Calculated properties

Y2Al3SnSi [Cm], (010) surface, 8.2 Å film by DFT-PBEsol => density of states within about 0.2 eV of the Fermi level 0.534 states/eV per atom